Computed values

AuAl [I4/mcm], Zn replacing Al, substituted fraction x = 1/16 by hybrid DFT (HSE06) → energy of substitution 0.72 eV
Ag2In5Sn [Cm], (010) slab, 4.8 Å thick film by HSEsol → electron work function 4.13 eV
NpIr2Si2 [Cmme], neutral vacant Si site (4-fold site), 30-atom supercell by DFT (LDA) (remark: not the ground state) → DOS within ~0.4 eV of EF 1.716 states/eV per atom, spin polarization P close to the Fermi level 70.32 %, total spin moment ms of the cell 19.61 μ_B, largest local magnetic moment (spin contribution) 3.269 μ_B
MoRhCo2 [P3m1], (11-20) slab, 5.3 Å thick film by DFT (r2SCAN) → total magnetic moment per atom 0.99 μB/atom